Simulation summary

Compound	Symmetry	System	Method	Result
NbS7SeW3	P3m1, #156	-	r2SCAN+D3(BJ)	density of states within about 0.4 eV of the Fermi level 0.202 states/eV per atom
In3GaAs2Sb2	R3m	neutral As-on-In antisite (next to 3 As and 1 Sb), 32-atom cell	AM05	net spin moment of the cell 0.001 μB; largest spin moment on one atom 0.000 μB